First-principles data

Q: What does r2SCAN+D3(BJ) give for CO₂ [P4₂/mnm]?
A: The wavenumber of the lowest-lying optical phonon at the Brillouin zone centre (negative if imaginary) is 102.5 1/cm.

Task: estimate the optB86b-vdW result for MnCo [Pmma] (at 8 GPa).
Answer: wavenumber of the lowest-lying optical phonon at the Brillouin zone centre (negative if imaginary) 158.4 1/cm

Task: estimate the DFT (PBEsol) result for V5Si [R-3m] (on the lattice of Ti5Si) (remark: doubtful: a control may not isolate what it is meant to, or may not be quite as described).
Answer: wavenumber of the lowest-lying optical phonon at the Brillouin zone centre (negative if imaginary) 104.6 1/cm

Task: estimate the MACE-MPA-0+D3(BJ) (machine-learned potential) result for Cs₂NaRhI₄Br₂ [C2/m].
Answer: wavenumber of the lowest-lying optical phonon at the Brillouin zone centre (negative if imaginary) 25.80 1/cm

Q: What does vdW-DF-C09 give for ordered CdS₀.₇₅Se₀.₂₅ [I4/mmm]?
A: The wavenumber of the lowest-lying optical phonon at the Brillouin zone centre (negative if imaginary) is 35.98 1/cm.

Task: estimate the SevenNet-0 (machine-learned potential) result for PdAg [P-6m2].
Answer: wavenumber of the lowest-lying optical phonon at the Brillouin zone centre (negative if imaginary) 63.61 1/cm

Task: estimate the r2SCAN meta-GGA result for Sr2Ag2PAs [P-6m2].
Answer: wavenumber of the lowest-lying optical phonon at the Brillouin zone centre (negative if imaginary) 68.86 1/cm

Q: What does DFT (PBEsol) give for Zn₃PdAg [C2/c] (on the lattice of Ni3PdAg)?
A: The wavenumber of the lowest-lying optical phonon at the Brillouin zone centre (negative if imaginary) is 68.71 1/cm.

Task: estimate the DFT (PBEsol) result for HfPt₃ [Pm3̄m] (on the lattice of VPt3).
Answer: wavenumber of the lowest-lying optical phonon at the Brillouin zone centre (negative if imaginary) 146.9 1/cm

Q: What does r2SCAN meta-GGA give for Au₂HgSiTe₄ [I4̄2m]?
A: The wavenumber of the lowest-lying optical phonon at the Brillouin zone centre (negative if imaginary) is 11.15 1/cm.

Task: estimate the HSE06 hybrid DFT result for BaSrAuP [F4̄3m].
Answer: wavenumber of the lowest-lying optical phonon at the Brillouin zone centre (negative if imaginary) 68.23 1/cm

Q: What does PET-OMat-S (machine-learned potential) give for RuGa₂ [Fddd]?
A: The wavenumber of the lowest-lying optical phonon at the Brillouin zone centre (negative if imaginary) is 70.41 1/cm.

Task: estimate the MACE-MPA-0 (machine-learned potential) result for TaAu2 [I4/mmm].
Answer: wavenumber of the lowest-lying optical phonon at the Brillouin zone centre (negative if imaginary) 103.5 1/cm

Task: estimate the DFT (PBEsol) result for InGaBP₃ [P3m1].
Answer: wavenumber of the lowest-lying optical phonon at the Brillouin zone centre (negative if imaginary) 55.01 1/cm, lattice thermal conductivity at room temperature, averaged over x, y and z 8.548 W m-1 K-1, lattice thermal conductivity perpendicular to the c axis at room temperature 8.785 W m-1 K-1, lattice contribution to the c-axis thermal conductivity at room temperature 8.074 W m-1 K-1 and orientation-averaged phonon thermal conductivity at room temperature for isotopically pure material 8.642 W m-1 K-1

Task: estimate the HSE06 hybrid DFT result for Sc₃RuAg₂ [P4/mmm] (+2% uniaxial strain along [001]).
Answer: wavenumber of the lowest-lying optical phonon at the Brillouin zone centre (negative if imaginary) 75.85 1/cm

Task: estimate the MACE-MPA-0+D3(BJ) (machine-learned potential) result for La2PdZnO6 [R-3].
Answer: wavenumber of the lowest-lying optical phonon at the Brillouin zone centre (negative if imaginary) 43.08 1/cm

Task: estimate the DFT (PBEsol) result for Y₃ZnNiCuAl₃ [P6̄].
Answer: wavenumber of the lowest-lying optical phonon at the Brillouin zone centre (negative if imaginary) 115.1 1/cm, basal-plane ρe-ph at room temperature 56.48 μΩ cm, ρph(300 K) along c 35.01 μΩ cm, total EPC strength λ 0.430 and electron mean free path (EMFP) at room temperature 3.965 nm

Q: What does DFT (PBEsol) give for Ba₁₀CaLa [I4/mmm] (-2% biaxial strain in the (100) plane)?
A: The wavenumber of the lowest-lying optical phonon at the Brillouin zone centre (negative if imaginary) is 23.30 1/cm.

Task: estimate the DFT (PBEsol) result for CaLaGa₄ [Imm2].
Answer: wavenumber of the lowest-lying optical phonon at the Brillouin zone centre (negative if imaginary) 67.48 1/cm

Q: What does rVV10 give for Zr₂Sn₂PtS₁₀ [P3̄m1] (at 0.5 GPa)?
A: The wavenumber of the lowest-lying optical phonon at the Brillouin zone centre (negative if imaginary) is 17.00 1/cm.

Q: What does PET-OMat-S (machine-learned potential) give for NiBi2 [C2/m]?
A: The wavenumber of the lowest-lying optical phonon at the Brillouin zone centre (negative if imaginary) is 59.57 1/cm.

Task: estimate the DFT-LDA result for BaO [P6₃mc].
Answer: wavenumber of the lowest-lying optical phonon at the Brillouin zone centre (negative if imaginary) 42.28 1/cm, relative permittivity εr (electronic contribution, averaged over directions) 4.075, directionally averaged long-wavelength refractive index 2.019 and birefringence n∥ − n⊥ relative to the optic axis 0.051
When BaO (Fm-3m) is measured, the electronic permittivity is 4 (298 K) and the refractive index is 1.98 (at 589 nm, made by fusion).

Task: estimate the MACE-MPA-0 (machine-learned potential) result for ordered In₀.₅Ga₀.₅As [Cm] (on the lattice of InGaSb2).
Answer: wavenumber of the lowest-lying optical phonon at the Brillouin zone centre (negative if imaginary) 57.70 1/cm

Q: What does DFT (PBEsol) give for Cu2ZrSTe2 [C2/m]?
A: The wavenumber of the lowest-lying optical phonon at the Brillouin zone centre (negative if imaginary) is 39.25 1/cm.

Task: estimate the r2SCAN meta-GGA result for ordered In₀.₆Ga₀.₄Bi [R3m] (on the lattice of In3Ga2Sb5).
Answer: wavenumber of the lowest-lying optical phonon at the Brillouin zone centre (negative if imaginary) 12.66 1/cm

Task: estimate the DFT (PBEsol) result for Ta₃ZrW₂ [P4/mmm] (on the lattice of Ta3NbW2).
Answer: wavenumber of the lowest-lying optical phonon at the Brillouin zone centre (negative if imaginary) 66.90 1/cm

Task: estimate the PET-OMAD-S (machine-learned potential) result for ordered Cd₀.₈Mg₀.₂Te [R3̄m].
Answer: wavenumber of the lowest-lying optical phonon at the Brillouin zone centre (negative if imaginary) 31.53 1/cm

Task: estimate the r2SCAN meta-GGA result for SrSn2Te3 [P-3m1].
Answer: wavenumber of the lowest-lying optical phonon at the Brillouin zone centre (negative if imaginary) 25.53 1/cm, lattice thermal conductivity at room temperature, averaged over x, y and z 0.835 W m-1 K-1, lattice thermal conductivity perpendicular to the c axis at room temperature 0.860 W m-1 K-1, lattice contribution to the c-axis thermal conductivity at room temperature 0.784 W m-1 K-1 and orientation-averaged phonon thermal conductivity at room temperature for isotopically pure material 0.837 W m-1 K-1

Task: estimate the r2SCAN meta-GGA result for ZnSiPSb [Cc] (-0.75% biaxial strain in the (001) plane).
Answer: wavenumber of the lowest-lying optical phonon at the Brillouin zone centre (negative if imaginary) 76.85 1/cm

Task: estimate the PET-OMat-S (machine-learned potential) result for Hf₂ZnN [P6₃/mmc] (at 6 GPa).
Answer: wavenumber of the lowest-lying optical phonon at the Brillouin zone centre (negative if imaginary) 42.32 1/cm

Task: estimate the r2SCAN meta-GGA result for Y₂ZnIn [Fm3̄m] (+1.5% biaxial strain in the (110) plane, other dimensions held).
Answer: wavenumber of the lowest-lying optical phonon at the Brillouin zone centre (negative if imaginary) 100.7 1/cm

Task: estimate the DFT (PBEsol) result for FePt [Amm2].
Answer: wavenumber of the lowest-lying optical phonon at the Brillouin zone centre (negative if imaginary) 93.56 1/cm